1. tellurium(VI) oxide (TeO3) in Pnna: PBEsol+D3(BJ) (remark: doubtful: it includes the strain energy of another functional's geometry) energy relative to the R-3c structure 47.91 meV/atom